According to RPBE//rev-vdW-DF2, H2O2* + Cl* → OOH* + HCl* over Rh(111) at an Cl precoverage of 6.0 per nm² (1.01 nm² surface supercell) (remark: an adsorbed state may be short-lived; only an estimate, as no saddle converged) has an energy barrier measured from the isolated adsorbed reactants of 1.13 eV and a reverse activation energy relative to the separately adsorbed products of 0.17 eV.
At the optB88-vdW//rev-vdW-DF2 level, the Langmuir–Hinshelwood step MoO2Br2* + Si* → MoO2Br* + SiBr* on Si-precovered (17.7 Si per nm²), Si-terminated Mo3Si(110) (1.35 nm² surface supercell) (remark: the same calculation in rev-vdW-DF2 missed its lab check on clean surfaces' barriers; the surface itself rearranges; an adsorbed state may be short-lived; the layer rearranges into a higher form than its reference, and a lower one may exist; the search may have missed a lower arrangement of the layer; a lower path, on which other bonds change too, may exist; a lower minimum lies just before the saddle) shows an energy barrier measured from the isolated adsorbed reactants of 0.21 eV.
According to r²SCAN+rVV10//rev-vdW-DF2, the reaction H2O* + O* → 2 OH* on Si-terminated HfSi(210) (axes b < c < a) (remark: the same calculation in rev-vdW-DF2 missed its lab check) has an energy barrier measured from the isolated adsorbed reactants of 0.51 eV.
According to optB88-vdW//rev-vdW-DF2, the reaction Zr(MeCp)* + H* → Zr* + MeCpH* on Al-terminated D023-ZrAl3(110) (MeCpH: 1-methylcyclopentadiene) (remark: the same calculation in rev-vdW-DF2 missed its lab check; the path's real top is probably higher; a lower minimum lies just before the saddle; only an estimate, as no saddle converged) has an energy barrier measured from the isolated adsorbed reactants of 2.91 eV.
At the r²SCAN+rVV10//rev-vdW-DF2 level, CH3OH* + I* → CH3O* + HI* over Mo(110) at an I precoverage of 5.3 per nm² (1.12 nm² surface supercell) (remark: the same calculation in rev-vdW-DF2 missed its lab check on clean surfaces' barriers; the layer rearranges into a higher form than its reference, and a lower one may exist) shows an energy barrier measured from the isolated adsorbed reactants of 1.56 eV, a reverse activation energy relative to the separately adsorbed products of 0.81 eV and an ETS(covered) − ETS(clean), both relative to the gas phase of 1.23 eV.
At the r²SCAN+rVV10//rev-vdW-DF2 level, Al(CH3)* + H* → CH4* + Al* on NiAl(100) (Al termination) (remark: the same calculation in rev-vdW-DF2 missed its lab check) shows an energy barrier measured from the isolated adsorbed reactants of 1.92 eV.
According to RPBE//rev-vdW-DF2, the reaction RuHCl(CO)3* + H* → RuCl(CO)3* + H2* on Al/Ru-terminated RuAl(110) (remark: only an estimate, as no saddle converged) has an energy barrier measured from the isolated adsorbed reactants of 1.05 eV.
According to RPBE//rev-vdW-DF2, the reaction Ni(Me-amd)2* + H* → Ni(Me-amd)* + HMe-amd* on Al-terminated Ni2Al3(10-11) (HMe-amd: N,N'-dimethylacetamidine, Me-amd: N,N'-dimethylacetamidinate) (remark: the saddle is only one stage's, and another may be higher; a lower path, on which other bonds change too, may exist; the barrier may be far too high, as the path may not begin at the reactant's lowest pose; DFT didn't follow the whole path) has an energy barrier measured from the isolated adsorbed reactants of 1.74 eV.
At the optB88-vdW//rev-vdW-DF2 level, the surface reaction CCH2CHCC(ads) + O(ads) → CCHCHCC(ads) + OH(ads) on Ir(100) (remark: the same calculation in rev-vdW-DF2 missed its lab check) shows an energy barrier measured from the isolated adsorbed reactants of 1.26 eV.
According to RPBE//rev-vdW-DF2, RuCl4* + Si* → RuCl3* + SiCl* over Ru(0001) at an Si precoverage of 11.8 per nm² (1.02 nm² surface supercell) (remark: it may split as it lands; the layer has a lower arrangement that the search missed; the barrier may be too high, as the path starts above the reactants' lowest state; the surface itself rearranges; a lower path, on which other bonds change too, may exist; only an estimate, as no saddle converged) has an energy barrier measured from the isolated adsorbed reactants of 1.45 eV.
At the r²SCAN+rVV10//rev-vdW-DF2 level, the surface reaction CNC(CH3)NC(ads) + O(ads) → CNC(CH2)NC(ads) + OH(ads) on Ni(111) (remark: the same calculation in rev-vdW-DF2 missed its lab check) shows an energy barrier measured from the isolated adsorbed reactants of 1.25 eV.
At the RPBE//rev-vdW-DF2 level, the reaction H2* + F* → HF* + H* on Si-terminated ZrSi2(021) (axes c < a < b) shows an energy barrier measured from the isolated adsorbed reactants of 1.12 eV.
At the RPBE//rev-vdW-DF2 level, the reaction Cu(Cp)* + O* → Cu(cyclo[CCHCHCHCH])* + OH* on Cu(111) shows an energy barrier measured from the isolated adsorbed reactants of 1.48 eV.
According to rev-vdW-DF2, the reaction Hf(N(CH3)2)2* + H* → Hf(N(CH3)2)* + HN(CH3)2* on Hf/N-terminated HfN(100) (remark: this method missed its lab check; the saddle is only one stage's, and another may be higher; a much lower path may exist; DFT didn't follow the whole path) has an energy barrier measured from the isolated adsorbed reactants of 2.44 eV.
According to optB88-vdW//rev-vdW-DF2, the reaction Ta(NH2)(Cp)* + H* → Ta(NH2)* + CpH* on N-terminated ε-TaN(10-11) (remark: the same calculation in rev-vdW-DF2 missed its lab check; the surface itself rearranges; a much lower path may exist; the path's real top is probably higher; only an estimate, as no saddle converged) has an energy barrier measured from the isolated adsorbed reactants of 3.13 eV.
According to RPBE//rev-vdW-DF2, the reaction SiH4* + F* → SiH3* + HF* on Ru/Si-terminated CsCl-type RuSi(110) precovered with 12.3 F per nm² (0.97 nm² surface supercell) (remark: the surface itself rearranges; the layer rearranges into a lower form than its reference; an adsorbed state may be short-lived; only a state on top of the layer, and a chemisorbed one may have been missed; it may split as it lands; the layer has a lower arrangement that the search missed; may include a further rebuilding of the surface) has an energy barrier measured from the isolated adsorbed reactants of 2.32 eV.